First-principles data

Crystal; Symmetry; Method; Width of the hyperbolic frequency range [eV]; Interband ε2 averaged over 800–2500 nm
platinum germanide Pt3Ge2; #63; r2SCAN; 0.00; 26
YIrSi2; Cmcm; r2SCAN; 0.00; 27